First-principles data

Crystal; Space group; System; Functional; Remark; Result
asymmetric Σ75 grain boundary (3 -4 0)/(2 -11 10) (52.2°) of Ir (fcc) with O at the interface; -; putative ground state, 5.41 solutes/nm²; PBEsol + spin-orbit coupling + Landauer transport; "the same calculation in r2SCAN missed its lab check on pure metals' clean boundaries; the solute changed the boundary's structure; a lower structure may exist"; "solute contribution to the specific grain boundary resistance 0.119 fΩ m²; AR 0.731 fΩ m²; 1 − T̄ for electrons incident from the (3 -4 0) grain (T̄ = mean transmission probability) 58.8 %; 1 − T̄ for electrons incident from the (2 -11 10) grain (T̄ = mean transmission probability) 58.3 %; area-normalized Landauer conductance 0.8012 ×10¹⁵ S/m²"
rupture of the silicon–silicon bond in a SiH(SiH3)(OH)-SiH3 cluster representing silicon by HF together with H3O⁺ in aqueous medium; -; reactants plus 3 explicit H2O, preformed etchant complex conc. 1 M, associative mechanism; r2SCAN-D4/SMD//B3LYP-D4; this method missed its lab check; "Gibbs free energy barrier at 25 °C (largest rise from the reactants or any preceding minimum) 110.8 kJ/mol; lg(k/s⁻¹) per bond from Eyring theory at 25 °C and c(preassociated etchant) = 1 mol/L -6.6"
bromine transfer from adsorbed SiBr2N(CH3)2 to the Si-terminated HfSi(210) surface (b < c < a setting) to form adsorbed SiBrN(CH3)2; -; -; harmonic transition-state theory on optB88-vdW//rev-vdW-DF2; "the same calculation in rev-vdW-DF2 missed its lab check on barriers; no saddle was found on the path"; common logarithm of the rate constant of the back reaction in s⁻¹ per site, at 300 °C and unit coverages 5.7
low-cristobalite SiO2(101) carrying 4.9 single (Q³) SiOH groups per 100 Å²; -; "reaction O-GeCl3* + NH3 → O-GeCl2(NH2)* + HCl (co-reactant's ligand exchange; following O-H* + GeCl4 → O-GeCl3* + HCl; the grafted Ge is bonded to one O of the surface), in-plane supercell area of 1.63 nm²"; rev-vdW-DF2//r2SCAN+rVV10; not checked against measurements; "adsorption energy prior to reaction (negative values indicate binding) -0.82 eV; E(separated products) − E(separated reactants) 0.19 eV; E(adsorbed products before desorption) − E(separated reactants) -0.27 eV; desorption energy of the gaseous byproduct 0.46 eV"
In-Zn-O in the amorphous phase (In:Zn at. ratio 1:5); -; "In atom (bonded to 4 O and 2 H; to 5 O without the defect; 1.92 Å from the defect) at an O vacancy holding two H (charge 0; as two H on metals; the missing O was bonded to 2 In and 2 Zn; nearest metals Zn at 1.9 Å, In at 2.2 Å, In at 2.5 Å, Zn at 2.7 Å and Zn at 3.6 Å)"; r²SCAN; "not checked against measurements; a learned potential made the glass; with the core hole its sign may differ"; "ΔEB(In 1s, initial state) with respect to the pristine-film In average 0.32 eV; initial-state In 1s core-level binding energy shift relative to the same atom in the defect-free structure 0.12 eV"
hexagonal La2O3; P-3m1; Ge on La's site next to a vacancy of La, charge -1, spin 1/2, about C1 symmetry, nucleus: O with 5 La at 2.59 to 2.88 Å and 3 O at 2.66 to 2.97 Å, with the most spin; r2SCAN on HSE06 geometries; "this charge is never the stable one; in a test radical the isotropic part was over 25% off the all-electron value"; "isotropic ¹⁷O HFCC -90.9 MHz; ¹⁷O anisotropic HFCC A_aniso (A∥ = A_iso + 2A_aniso) -114 MHz"
amorphous Ru72Mo18N10 (a-Ru72Mo18N10); -; melt-quenched, frozen ions; LDA + Kubo-Greenwood on PBEsol geometries; "the same calculation in r2SCAN missed its lab check on glasses; a learned potential made the glass"; residual dc resistivity 109 μΩ·cm
atomic P adsorbate on the W(100) slab; -; P at its most stable site, 1.2 atoms/nm²; rev-vdW-DF2; this method missed its lab check on pure metals; adsorption energy for PH3(g) + * → P* + 3/2 H2(g) (negative if exothermic) -3.47 eV
one Pt atom filling a single Ti vacancy 0.2 Å beneath the Si/Ti-terminated (0001) facet of Ti5Si3; -; -; BEEF-vdW on rescaled rev-vdW-DF2 geometries; the same calculation in rev-vdW-DF2 missed its lab check on pure metals; "E_sub (Pt replacing Ti, solid Pt and Ti as references) -0.94 eV; E_seg (vs. equivalent site 5.1 Å deep, negative when this site is preferred) -1.30 eV"
SnS-type Janus monolayer SnSiSe2 having Si–Se atoms on the top face and Sn–Se atoms on the bottom face; -; with the ferroelectric distortion removed, ferroelectric-phase lattice kept; r²SCAN; "not checked against measurements; the gap closes away from the polar form, so it's sensitive to the k-mesh"; energy difference ΔE relative to the polar phase 871.91 meV per 4-atom cell
α-AlF3(01-12) at its fivefold-coordinated site; -; reaction Al* + 3 F* + PEt3(g) → Al vacancy + AlF3(PEt3)(g) at a top Al atom (originally bonded to 5 F), surface area of 1.92 nm² per cell; ωB97M-V//r2SCAN+rVV10; not checked against measurements; energy change of the overall reaction per etched atom 3.82 eV
single interstitial P atom in a-Ru80P20; -; largest-void insertion with ionic relaxation, mean of the per-site values; RPBE on r2SCAN geometries; "not checked against measurements; a learned potential made the glass"; heat of solution relative to bulk P -0.63 eV
4-atom Sn cluster on the clean TiSi2 (C54) (001) surface; -; unreacted with the surface; r2SCAN+rVV10; "this method missed its lab check; the thin slab distorts; the surface is metastable, as it has a lower form"; energy of the heaped or upright form relative to the flat-lying form 1.38 eV
amorphous In-Ga-Zn oxide (In:Ga:Zn = 3:1:1); -; "In atom (bonded to 5 O and 1 H; to 5 O without the defect; 1.93 Å from the defect) at interstitial H (charge -1; as H on metal; nearest metals In at 1.9 Å, In at 1.9 Å, Ga at 3.2 Å, Ga at 3.3 Å and Ga at 3.3 Å)"; HSE06 on r2SCAN geometries; "such values missed their lab check, which had only other elements; a learned potential made the glass; usually not the lowest form at this charge"; quadrupole coupling constant C_Q of ¹¹⁵In -169 MHz
reaction Ni(tmeda)(C2H5)Cl* + H* → Ni(tmeda)Cl* + C2H6* on Al-terminated Ni2Al3(10-11); -; tmeda: tetramethylethylenediamine; r2SCAN+rVV10//rev-vdW-DF2; "this method puts whole depositions too far uphill; a bond is so stretched that an adsorbate may be little more than its pieces; a pose with a barely broken bond is lower"; surface reaction energy ΔE, each adsorbate in its own cell -1.25 eV
CH2 adsorbate on delta-Ni2Si(100) indexed with b < a < c, Ni termination, precovered with CH3 at 7.6 nm⁻²; -; in-plane cell area 1.05 nm²; r2SCAN+rVV10//rev-vdW-DF2; "the same calculation in rev-vdW-DF2 missed its lab check on clean surfaces; the search may have missed a lower arrangement of the layer"; "formation energy ΔEf with respect to gaseous CH4 and H2 1.91 eV; adsorption energy relative to that on the clean surface (positive = destabilized) 0.90 eV"
reaction Ni(CH2CHCH2)(Cp)* → Ni(cyclo[CCHCHCHCH])(CH2CHCH2)* + H* on Al/Ni-terminated NiAl(110) precovered with 3.0 (Cp) per nm²; -; in-plane cell area 1.64 nm²; r2SCAN+rVV10//rev-vdW-DF2; the same calculation in rev-vdW-DF2 missed its lab check on clean surfaces' barriers; "barrier height from the adsorbed reactant to the transition state 1.55 eV; ETS − E(gas-phase reactant) 0.95 eV"
Si dangling bond (backed by three Si) with added H near the interface of HfO2/SiO2 on Si(001); -; interface 1 (SiO2 on the upper Si(001) face), 0.6 Å into the Si; HSE; "one site in one model; a lower structure may be missing; this method missed its lab check"; "E_bind of H (isolated-atom reference, positive = stable against loss of the atom), same charge 0 with and without the atom 3.45 eV; hydrogen binding energy referenced to the free atom for a Fermi level at the silicon valence band edge (positive when bound) 3.45 eV; binding energy relative to an isolated H atom with the Fermi level at Si midgap (positive = bound) 3.45 eV; dissociation energy to release a free H atom with the Fermi level at the CBM of Si (positive if bound) 3.14 eV"
MoCl5 adsorbed on hydroxylated m-HfO2(001), 7.6 bridging OH nm⁻²; -; molecularly adsorbed at 0.95 per nm²; r2SCAN+rVV10; at best metastable, as a reacted form is lower in r2SCAN+rVV10; "deformation energy of the surface 2.12 eV; molecular deformation energy on adsorption 3.14 eV; interaction term of the adsorption energy, with adsorbate and surface in their deformed geometries -7.40 eV; adsorption energy contribution from nonlocal vdW correlation -0.71 eV; change in zero-point vibrational energy on adsorption 0.04 eV; highest harmonic wavenumber of the adsorbate 404 cm^-1"
Si(100)(2×1) with 0.5 ML OH and 0.5 ML H paired on each dimer, with OH confined to one side of the row; -; "S atom (in Cl2S, which has no bond to the surface; bonded to 2 Cl) of reacted SOCl2 (split into Cl2S (with no bond to the surface) and O (on Si)), θ = 0.85 nm⁻²"; r2SCAN ΔSCF on r2SCAN+rVV10 geometries; "its lab check passed, but had no case like this; the surface is metastable, as it has a lower form; other products may be lower; less sure, as electrons probably drifted into a level that the hole pulls down; a charge-transfer final state, so the main line may lie higher"; S 2p3/2 BE (vs. E_vac of the adsorbate-free surface, one-point calibration to experiment) 168.82 eV
MgZnSe2; P-4m2; Gd on Mg's site, an ordered alloy; DD-RSH-CAM; "a charge may not be stable; the carriers may be the host's own; this method missed its lab check; 4f levels left out"; "charge-state transition level (1+/1-) referenced to the VBM 3.70 eV; charge-state transition level (1+/1-) under the CBM 0.05 eV"
amorphous In-Ga-Zn oxide (In:Ga:Zn = 4:1:1); -; "O atom (bonded to 3 In and 1 Zn; 3.54 Å from the defect) at interstitial H (charge -1; as H on metal; nearest metals In at 1.8 Å, In at 2.1 Å, Zn at 3.0 Å, In at 3.1 Å and In at 3.4 Å)"; r²SCAN; "such values missed their lab check; a learned potential made the glass; usually not the lowest form at this charge"; "¹⁷O NMR quadrupolar coupling parameter C_Q -1.31 MHz; asymmetry parameter η of the electric field gradient tensor 0.89"
In-Ga-O in the amorphous phase (In:Ga at. ratio 3:1); -; "In atom (bonded to 6 O; 3.81 Å from the defect) at an O vacancy holding one H (charge -1; as H on metal; the missing O was bonded to 3 In and 1 Ga; nearest metals Ga at 1.7 Å, In at 1.9 Å, In at 2.4 Å, In at 2.5 Å and In at 3.6 Å)"; LAK on r2SCAN geometries; "such values missed their lab check, which had only other elements; a learned potential made the glass; it may ionize in a larger cell; metals trap two of the electrons, and in HSE06 such forms are almost never as stable as charge +1"; quadrupole coupling constant C_Q of ¹¹⁵In -304 MHz
scission of the Si-N bond of SiF3-NHSiH3 (a Si3N4 model cluster) by HF2⁻ in aqueous solution; -; with 4 extra explicit water molecules and 1 M etchant, via an associative route; ωB97M-V/SMD//B3LYP-D4; this method missed its lab check; "electronic energy of INT3 (adduct) relative to the separated reactants -131.8 kJ/mol; electronic energy of the fourth transition state relative to the separated reactants (Si-N breaks and H transfer) -84.5 kJ/mol; electronic energy of the product complex relative to the isolated reactants -151.9 kJ/mol"
TaSi2; P6222; O migration by the interstitial mechanism, in the slowest direction, along [001]; r2SCAN + harmonic transition-state theory; "not checked against measurements; reaching this path from the most stable site may cost more"; "log10 of the diffusion coefficient in m²/s at 100 °C -15.8; log10 of the diffusion coefficient in m²/s at 400 °C -11.7; log10 of the diffusion coefficient in m²/s at 800 °C -9.9; apparent activation energy of the diffusion coefficient at 400 °C 0.67 eV; log10 of the diffusion pre-exponential factor D0 (m²/s) at 400 °C -6.7"
bare (110) face of GaAs; -; "surface Ga atom (bonded to 3 As, and to N of the adsorbate; 0.4 Å below the adsorbate-free surface's top heavy atom) beside the adsorbed product of the step N2H4 → NHNH2* + H* (N2H4 dissociates at a bond to H), θ = 0.74 nm⁻²"; r2SCAN ΔSCF on r2SCAN+rVV10 geometries; "its lab check passed, but had no case like this; its calibration, in a metal, may not carry over; the product may have lower forms"; Ga 2p3/2 BE (vs. E_vac of the adsorbate-free surface, one-point calibration to experiment) 1122.15 eV
amorphous In-Ga-Zn oxide (In:Ga:Zn = 2:1:2); -; "In atom (bonded to 6 O; to 5 O without the defect; 2.63 Å from the defect) at interstitial H (charge +1; as a hydroxyl; nearest metals In at 2.6 Å, Zn at 2.7 Å, In at 2.7 Å, Ga at 2.7 Å and In at 3.0 Å)"; LAK on r2SCAN geometries; "such values missed their lab check, which had only other elements; a learned potential made the glass"; quadrupole coupling constant C_Q of ¹¹⁵In 285 MHz
reaction Al(CH3)2Cl* → Al(CH3)2* + Cl* on Al-terminated γ-TiAl(110) precovered with 3.7 CH3CH(CH3)O per nm²; -; in-plane cell area 1.37 nm²; harmonic transition-state theory on r2SCAN+rVV10//rev-vdW-DF2; "the same calculation in rev-vdW-DF2 missed its lab check on clean surfaces' barriers; the layer rearranges into a higher form than its reference, and a lower one may exist; the search may have missed a lower arrangement of the layer; any barrier to entering the layer is left out; no saddle, as the path falls straight to the products; the slab's lower magnetic state isn't used; may be too fast, as any rise to the separated fragments isn't counted"; decadic logarithm of the reactive sticking coefficient at 300 °C in the absence of blocking by the layer -3.6
single Ni adatom on TiN(111) with 1 ML of O occupying the sites of the next N layer; -; -; r2SCAN+rVV10; "this method missed its lab check on barriers; an idealized termination"; hopping diffusion barrier E_hop along the lowest-barrier direction 0.253 eV
vapor-phase conversion of [Ni(tmeda)Cl2] and SiH(CH3)3 into [NiH(tmeda)Cl] and SiCl(CH3)3 via exchange of ligands; -; tmeda: tetramethylethylenediamine; PW6B95-D3(BJ)//ωB97X-D3(BJ); "not checked against measurements; a ground state's spin is unsure"; ΔrH(298 K) 57.9 kJ/mol
zincite (ZnO); -; P dopant on an O site, total magnetic moment 0 μB for q = +3 and 1 μB for q = +2, metastable configuration at q = +3; HSE; "the same atoms are lower as another defect; it has rearranged away from the named sites; one charge is never the lowest (negative U)"; "ΔQ (+3/+2) 17.58 amu^½ Å; largest single-atom relaxation between charge states +3 and +2 1.76 Å"
bixbyite In2O3; Ia-3; Te dopant on an O site, N↑ − N↓ equivalent to 1 μB at q = +1 and 0 μB at q = 0; r²SCAN; one charge is never the lowest (negative U); "ΔQ (+1/0) 6.20 amu^½ Å; largest single-atom relaxation between charge states +1 and 0 0.34 Å"